Simulation summary

With r2SCAN meta-GGA, we obtain for MoP<sub>2</sub> (No. 36) a worst-axis ρ<sub>0λ</sub> of 92.5 ×10⁻¹⁶ Ω m². With r2SCAN meta-GGA, we obtain for Sr<sub>2</sub>Ir<sub>2</sub>Si<sub>2</sub>B (No. 12) a worst-axis ρ<sub>0λ</sub> of 61.1 ×10⁻¹⁶ Ω m². With r2SCAN meta-GGA, we obtain for ZrPtSi (No. 62) a worst-axis ρ<sub>0λ</sub> of 174 ×10⁻¹⁶ Ω m². With r2SCAN meta-GGA, we obtain for MgAuGa<sub>2</sub> (No. 63) a worst-axis ρ<sub>0λ</sub> of 18.9 ×10⁻¹⁶ Ω m². With r2SCAN meta-GGA, we obtain for YCu<sub>2</sub>Al<sub>4</sub> (No. 62) a worst-axis ρ<sub>0λ</sub> of 42.0 ×10⁻¹⁶ Ω m². Calculations on Ti<sub>2</sub>RhAuAl<sub>2</sub> (No. 187) with r2SCAN meta-GGA yield a worst-axis ρ<sub>0λ</sub> of 23.2 ×10⁻¹⁶ Ω m². With r2SCAN meta-GGA, we obtain for Y3Ru2Ge2 (Pbcm) a worst-axis ρ<sub>0λ</sub> of 91.7 ×10⁻¹⁶ Ω m². With r2SCAN meta-GGA, we obtain for EuPdPt (Imma) a worst-axis ρ<sub>0λ</sub> of 20.4 ×10⁻¹⁶ Ω m² and a current spin polarization of 13 %. With r²SCAN+rVV10, we obtain for Y<sub>10</sub>B<sub>2</sub>Br<sub>15</sub> (No. 2) a worst-axis ρ<sub>0λ</sub> of 193 ×10⁻¹⁶ Ω m². With r2SCAN meta-GGA, we obtain for KAu<sub>4</sub>In<sub>2</sub> (No. 140) a worst-axis ρ<sub>0λ</sub> of 29.0 ×10⁻¹⁶ Ω m². Calculations on LaRu<sub>2</sub>Zn<sub>2</sub>C (No. 123) with r2SCAN meta-GGA yield a worst-axis ρ<sub>0λ</sub> of 25.9 ×10⁻¹⁶ Ω m². Calculations on Mg<sub>4</sub>Pt<sub>2</sub>GaSi (No. 187) with r2SCAN meta-GGA yield a worst-axis ρ<sub>0λ</sub> of 269 ×10⁻¹⁶ Ω m².